Simulation summary

Compound; Space group; System; Functional; Remark; Isotropic ⁷⁵As hyperfine coupling a [MHz]; Axial ⁷⁵As hyperfine coupling b (A∥ = a + 2b) [MHz]
zinc-blende GaAs; F-43m; As on Ga's site next to a vacancy of Ga, charge 0, spin 1/2, about C1 symmetry, nucleus: As with 4 Ga at 2.45 to 2.48 Å, 4.05 Å from the atom with the most spin; PBEsol on HSE06 geometries; "probably depends on the cell's size; the isotropic part lacks core polarization; in a test radical the isotropic part was over 25% off the all-electron value"; 17.6; 17.5